BaZnBe₂(BO₃)₂F₂ [P-3] by r2SCAN → electrons per atom (filled shells, O 2p) 5.0, band centre from the valence band top (filled shells, O 2p) -2.85 eV, electrons per atom (filled shells, F 2p) 5.7, band centre from the valence band top (filled shells, F 2p) -3.60 eV